formula  symmetry  theory  remark  result
Mn2Co4AlGe  P4/mmm  r2SCAN  -  total magnetic moment per atom 1.14 μB/atom
Ta2Fe3Ni4  C2/m  PBEsol  -  crystal density 11.79 g cm⁻³; average nearest-neighbor distance ⟨dNN⟩ 2.500 Å; cell parameter a 8.254 Å; lattice constant b 3.575 Å; unit-cell parameter c 7.751 Å; lattice angle β of the conventional cell 109.7 degrees
Sn3GeSi10  R3m  SevenNet-l3i5 (machine-learned potential)  -  formation energy per atom 0.13 eV atom⁻¹
Rh2Pt7  Fmmm  SCAN+rVV10  doubtful: it includes the strain energy of another functional's geometry  formation energy per atom -0.03 eV atom⁻¹